harmonic transition-state theory on rev-vdW-DF2 gives the formation of MoO2(NH2)Br* and Br* from MoO2(NH2)Br2* on the Mo/N-terminated β-Mo2N(001) slab (remark: this method missed its lab check on barriers) a log10 of the rate constant of the forward reaction in s⁻¹ at 200 °C of 11.7, a log10 of the rate constant of the forward reaction in s⁻¹ at 300 °C of 11.8, a log10 of the rate constant of the forward reaction in s⁻¹ at 400 °C of 11.9 and a log10 of the reverse rate constant in s⁻¹ at 300 °C, per site at unit coverages of 0.0.
harmonic transition-state theory on r2SCAN+rVV10//rev-vdW-DF2 gives the bond-breaking step that turns adsorbed CH3CHCH2 into adsorbed CH2CHCH2 plus hydrogen adatom on Al/Co-terminated CoAl(110) (remark: the same calculation in rev-vdW-DF2 missed its lab check on barriers; the slab's lower magnetic state isn't used) a log10 of the rate constant of the forward reaction in s⁻¹ at 200 °C of 8.3, a log10 of the rate constant of the forward reaction in s⁻¹ at 300 °C of 9.2, a log10 of the rate constant of the forward reaction in s⁻¹ at 400 °C of 9.8, a log10 of the reverse rate constant in s⁻¹ at 300 °C, per site at unit coverages of 6.0 and a log10 of the reactive uptake coefficient per gas-surface collision at T = 300 °C of 0.0.
harmonic transition-state theory on r2SCAN+rVV10//rev-vdW-DF2 predicts that the reaction Ru(dmbd)* → Ru* + dmbd* on Ru(10-15) (dmbd: 2,3-dimethylbutadiene) (remark: the same calculation in rev-vdW-DF2 missed its lab check on barriers) has a log10 of the rate constant of the forward reaction in s⁻¹ at 200 °C of 8.1, a log10 of the rate constant of the forward reaction in s⁻¹ at 300 °C of 9.0, a log10 of the rate constant of the forward reaction in s⁻¹ at 400 °C of 9.5 and a log10 of the reverse rate constant in s⁻¹ at 300 °C, per site at unit coverages of 7.5.
harmonic transition-state theory on r2SCAN+rVV10//rev-vdW-DF2 predicts that the reaction MoO2Br2* + Zn* → MoO2Br* + ZnBr* on Mo(110) (remark: the same calculation in rev-vdW-DF2 missed its lab check on barriers; only an estimate, as no saddle converged) has a log10 of the forward reaction rate per site in s⁻¹ at unit coverages and 200 °C of -3.3, a log10 of the forward reaction rate per site in s⁻¹ at unit coverages and 300 °C of -0.5, a log10 of the forward reaction rate per site in s⁻¹ at unit coverages and 400 °C of 1.6 and a log10 of the reverse rate constant in s⁻¹ at 300 °C, per site at unit coverages of 2.6.
harmonic transition-state theory on RPBE//rev-vdW-DF2 gives the reaction Ir(EtCp)(cod)* → Ir(EtCp)* + cod* on Ir(211) (cod: 1,5-cyclooctadiene) (remark: the barrier may be far too high, as the path may not begin at the reactant's lowest pose; the saddle is mainly another motion than the bond's breaking) a log10 of the rate constant of the forward reaction in s⁻¹ at 200 °C of -8.9, a log10 of the rate constant of the forward reaction in s⁻¹ at 300 °C of -4.6, a log10 of the rate constant of the forward reaction in s⁻¹ at 400 °C of -1.6, a log10 of the reverse rate constant in s⁻¹ at 300 °C, per site at unit coverages of -26.1 and a log10 of the reactive uptake coefficient per gas-surface collision at T = 300 °C of -19.2.
harmonic transition-state theory on r2SCAN+rVV10//rev-vdW-DF2 gives the bond-breaking step that turns adsorbed CH3I into adsorbed CH3 plus iodine adatom on Al/Rh-terminated RhAl(110) (remark: the same calculation in rev-vdW-DF2 missed its lab check on barriers) a log10 of the rate constant of the forward reaction in s⁻¹ at 200 °C of 7.2, a log10 of the rate constant of the forward reaction in s⁻¹ at 300 °C of 8.2, a log10 of the rate constant of the forward reaction in s⁻¹ at 400 °C of 8.9, a log10 of the reverse rate constant in s⁻¹ at 300 °C, per site at unit coverages of -4.0 and a log10 of the reactive uptake coefficient per gas-surface collision at T = 300 °C of 0.0.
harmonic transition-state theory on r2SCAN+rVV10//rev-vdW-DF2 gives the reaction Ta(HCl)(NH2)Cl3* → Ta(NH2)Cl3* + HCl* on N-terminated ε-TaN(10-11) (remark: the same calculation in rev-vdW-DF2 missed its lab check on barriers; freeing the products takes more than this barrier; no saddle, and the path may rise further; a reactant or product has no intact minimum) a log10 of the rate constant of the forward reaction in s⁻¹ at 200 °C of 12.3, a log10 of the rate constant of the forward reaction in s⁻¹ at 300 °C of 12.3 and a log10 of the rate constant of the forward reaction in s⁻¹ at 400 °C of 12.3.
harmonic transition-state theory on RPBE//rev-vdW-DF2 gives CH2CH* → CH2* + CH* on the Si-terminated (10-11) surface of hexagonal MoSi2 a log10 of the rate constant of the forward reaction in s⁻¹ at 200 °C of 3.0, a log10 of the rate constant of the forward reaction in s⁻¹ at 300 °C of 4.7, a log10 of the rate constant of the forward reaction in s⁻¹ at 400 °C of 6.0 and a log10 of the reverse rate constant in s⁻¹ at 300 °C, per site at unit coverages of 2.3.
harmonic transition-state theory on rev-vdW-DF2 predicts that the dissociation of adsorbed CH3C(O)CHCCH2 into adsorbed CH3C(CH)O and CH2C on the Si-terminated NiSi2(111) surface (remark: this method missed its lab check on barriers) has a log10 of the rate constant of the forward reaction in s⁻¹ at 200 °C of -1.6, a log10 of the rate constant of the forward reaction in s⁻¹ at 300 °C of 1.0, a log10 of the rate constant of the forward reaction in s⁻¹ at 400 °C of 2.8, a log10 of the reverse rate constant in s⁻¹ at 300 °C, per site at unit coverages of 6.1 and a log10 of the reactive uptake coefficient per gas-surface collision at T = 300 °C of 0.0.
harmonic transition-state theory on RPBE//rev-vdW-DF2 gives the reaction cyclo[CCCH2CH2CCHCHCH2]* → cyclo[CCCH2CHCCHCHCH2]* + H* on Rh(211) a log10 of the rate constant of the forward reaction in s⁻¹ at 200 °C of 6.7, a log10 of the rate constant of the forward reaction in s⁻¹ at 300 °C of 7.8, a log10 of the rate constant of the forward reaction in s⁻¹ at 400 °C of 8.6 and a log10 of the reverse rate constant in s⁻¹ at 300 °C, per site at unit coverages of 6.4.
harmonic transition-state theory on r2SCAN+rVV10//rev-vdW-DF2 gives NbH3* → NbH2* + H* on the Si-terminated NbSi2(10-12) surface (remark: the same calculation in rev-vdW-DF2 missed its lab check on barriers; the surface itself rearranges; no saddle, and the path may rise further) a log10 of the rate constant of the forward reaction in s⁻¹ at 200 °C of 12.0, a log10 of the rate constant of the forward reaction in s⁻¹ at 300 °C of 12.2, a log10 of the rate constant of the forward reaction in s⁻¹ at 400 °C of 12.3 and a log10 of the reverse rate constant in s⁻¹ at 300 °C, per site at unit coverages of 8.7.
harmonic transition-state theory on optB88-vdW//rev-vdW-DF2 predicts that the dissociation of adsorbed CH3C(CH)OH into adsorbed CH2C(CH)OH and H on Cu(111) (remark: the same calculation in rev-vdW-DF2 missed its lab check on barriers) has a log10 of the rate constant of the forward reaction in s⁻¹ at 200 °C of -1.2, a log10 of the rate constant of the forward reaction in s⁻¹ at 300 °C of 1.2, a log10 of the rate constant of the forward reaction in s⁻¹ at 400 °C of 2.8 and a log10 of the reverse rate constant in s⁻¹ at 300 °C, per site at unit coverages of 7.5.
harmonic transition-state theory on r2SCAN+rVV10//rev-vdW-DF2 gives the reaction H2* → 2 H* on Al-terminated RuAl(100) precovered with 14.9 F per nm² (periodic surface cell of 1.07 square nanometres) (remark: the same calculation in rev-vdW-DF2 missed its lab check on clean surfaces' barriers; the surface itself rearranges) a log10 of the rate constant of the forward reaction in s⁻¹ at 200 °C of -6.0, a log10 of the rate constant of the forward reaction in s⁻¹ at 300 °C of -3.2, a log10 of the rate constant of the forward reaction in s⁻¹ at 400 °C of -1.4, a log10 of the reverse rate constant in s⁻¹ at 300 °C, per site at unit coverages of -8.2 and a log10 of the probability of reaction per impinging gas molecule at 300 °C, provided the layer does not block it of -15.1.
harmonic transition-state theory on optB88-vdW//rev-vdW-DF2 predicts that the cyclo[CH(SiCl2)CHCHCHCH](a) → Cp(a) + SiCl2(a) step on a CoSi2(111) slab with Si termination (remark: the same calculation in rev-vdW-DF2 missed its lab check on barriers) has a log10 of the rate constant of the forward reaction in s⁻¹ at 200 °C of 8.5, a log10 of the rate constant of the forward reaction in s⁻¹ at 300 °C of 9.4, a log10 of the rate constant of the forward reaction in s⁻¹ at 400 °C of 10.1 and a log10 of the reverse rate constant in s⁻¹ at 300 °C, per site at unit coverages of 8.8.
harmonic transition-state theory on RPBE//rev-vdW-DF2 gives the dissociation of adsorbed CHCHCHCHC into adsorbed CHCHCCHC and H on Co(0001) a log10 of the rate constant of the forward reaction in s⁻¹ at 200 °C of 6.7, a log10 of the rate constant of the forward reaction in s⁻¹ at 300 °C of 7.8, a log10 of the rate constant of the forward reaction in s⁻¹ at 400 °C of 8.6 and a log10 of the reverse rate constant in s⁻¹ at 300 °C, per site at unit coverages of 8.7.
harmonic transition-state theory on r2SCAN+rVV10//rev-vdW-DF2 gives SiBrI(ads) → SiI(ads) + Br(ads) on Si-terminated tetragonal WSi2(112) (remark: the same calculation in rev-vdW-DF2 missed its lab check on barriers) a log10 of the rate constant of the forward reaction in s⁻¹ at 200 °C of 9.4, a log10 of the rate constant of the forward reaction in s⁻¹ at 300 °C of 9.9, a log10 of the rate constant of the forward reaction in s⁻¹ at 400 °C of 10.3 and a log10 of the reverse rate constant in s⁻¹ at 300 °C, per site at unit coverages of 6.5.
harmonic transition-state theory on optB88-vdW//rev-vdW-DF2 predicts that the reaction Cu(acac)2* → Cu(CH3C(O)CHC(CH2)O)(acac)* + H* on Al-terminated θ-CuAl2(001) precovered with 1.6 acac per nm² (1.83 nm² cell, acac: acetylacetonate) (remark: the same calculation in rev-vdW-DF2 missed its lab check on clean surfaces' barriers; the surface itself rearranges; the layer rearranges into a higher form than its reference, and a lower one may exist; it may split as it lands; may be too fast, as any rise to the separated fragments isn't counted) has a log10 of the rate constant of the forward reaction in s⁻¹ at 200 °C of 2.7, a log10 of the rate constant of the forward reaction in s⁻¹ at 300 °C of 4.3 and a log10 of the rate constant of the forward reaction in s⁻¹ at 400 °C of 5.5.
harmonic transition-state theory on RPBE//rev-vdW-DF2 gives the CH3CC* → CH2CC* + H* step on the Si-terminated IrSi(011) slab (axes b < a < c) a log10 of the rate constant of the forward reaction in s⁻¹ at 200 °C of 0.3, a log10 of the rate constant of the forward reaction in s⁻¹ at 300 °C of 2.4, a log10 of the rate constant of the forward reaction in s⁻¹ at 400 °C of 4.0 and a log10 of the reverse rate constant in s⁻¹ at 300 °C, per site at unit coverages of 5.8.
harmonic transition-state theory on r2SCAN+rVV10//rev-vdW-DF2 gives the reaction SiBr* → Br* + Si* on Si/Ti-terminated C54-TiSi2(131) (axes a < b < c) (remark: the same calculation in rev-vdW-DF2 missed its lab check on barriers) a log10 of the rate constant of the forward reaction in s⁻¹ at 200 °C of 10.9, a log10 of the rate constant of the forward reaction in s⁻¹ at 300 °C of 11.2, a log10 of the rate constant of the forward reaction in s⁻¹ at 400 °C of 11.5 and a log10 of the reverse rate constant in s⁻¹ at 300 °C, per site at unit coverages of -2.4.
harmonic transition-state theory on RPBE//rev-vdW-DF2 predicts that the bond-breaking step that turns adsorbed Al(CH2CHCH2)I2 into adsorbed Al(CH2CHCH2)I plus iodine adatom on Al/Ni-terminated NiAl(110) (remark: a bond is so stretched that an adsorbate may be little more than its pieces) has a log10 of the rate constant of the forward reaction in s⁻¹ at 200 °C of 10.7, a log10 of the rate constant of the forward reaction in s⁻¹ at 300 °C of 10.9 and a log10 of the rate constant of the forward reaction in s⁻¹ at 400 °C of 11.1.